DFT results

Compound  Space group  Functional  Remark  Volume [Å³ per atom]
orthorhombic Ni2InSb  Immm, no. 71  DFT-PBEsol  doubtful  16
tetragonal Ba2TaZrO6  P4/mmm, no. 123  DFT-r2SCAN  -  14